According to r2SCAN+rVV10, a freestanding (101)-oriented Hf₀.₅Zr₀.₅O₂ thin film 4 cation layers thick, cut from the ferroelectric orthorhombic Pca2_1 phase (polar axis c, Hf and Zr in alternate planes, with 1 × (OH⁻ added on the positive face and H⁺ added on the negative face) per 37 Å² cell) (remark: not checked against measurements; sensitive to the arrangement of H; the k-mesh can miss a band edge) has an ionization energy at the positive polar face of 6.10 eV, an E_vac − E_VBM at the negative polar surface of 6.31 eV, an electron affinity of the positive polar surface of 1.70 eV, an E_vac − E_CBM at the negative polar face of 1.91 eV and a computed band gap (counting any surface states) of 4.40 eV.
At the r2SCAN+rVV10 level, a free-standing (001) film of 5 cation layers cut from α-PbO2-type (Pbcn) SnO2 (indexed on a 4.7 × 5.7 × 5.2 Å cell, bare) (remark: not checked against measurements; the k-mesh can miss a band edge) shows an ionisation potential averaged over the two faces of 7.53 eV, an electron affinity referenced to the mean vacuum level of the two surfaces of 6.31 eV and a computed band gap (counting any surface states) of 1.22 eV.